Simulation summary

We ran DFT (r2SCAN) on SrMgPd2Ge2 [P-3m1] and found that its interband ε2 (0.5 eV) is 19, its interband ε2 (0.75 eV) is 33, its interband ε2 (1 eV) is 23, its interband ε2 (1.25 eV) is 15, its interband ε2 (1.5 eV) is 11 and its interband ε2 (2 eV) is 11.

We ran DFT (r2SCAN) on HfPt$_{5}$Sb [P4/mmm] and found that its interband ε2 (0.5 eV) is 70, its interband ε2 (0.75 eV) is 46, its interband ε2 (1 eV) is 29, its interband ε2 (1.25 eV) is 24, its interband ε2 (1.5 eV) is 26 and its interband ε2 (2 eV) is 29.

We ran DFT (r2SCAN) on Ba$_{6}$Sr$_{10}$Ca [P-31m] and found that its mean Bader basin volume (Ba) is 54.6 Å³, its mean Bader basin volume (Sr) is 60.6 Å³ and its mean Bader basin volume (Ca) is 79.9 Å³.

When ScAlF$_{6}$ [R-3] is calculated with hybrid DFT (HSE06), the calculated band gap is 9.41 eV.

We ran DFT (r2SCAN) on Co$_{3}$NiP$_{2}$ [Pmc2$_{1}$] and found that its calculated band gap is 0.00 eV.

We ran r2SCAN+rVV10 on UBaCs<sub>2</sub>Se<sub>4</sub> [P2/m, no. 10] and found that its formation energy is -1.78 eV per atom.

When Ti$_{2}$IrZn$_{5}$ [Pbam] is calculated with DFT (r2SCAN), the calculated band gap with spin-orbit coupling is 0.00 eV.

When InGaGeF$_{6}$ [P3m1] is calculated with r2SCAN+rVV10 shifted to the HSE06 gap, the onset of direct absorption at 1 per μm is 4.31 eV, the calculated onset above band gap is 0.06 eV, the onset of direct absorption at 10 per μm is 4.46 eV, the direct absorption at 589 nm is 0.00 per μm and the efficiency of an ideal solar cell 0.5 μm thick by direct absorption is 0.0 %.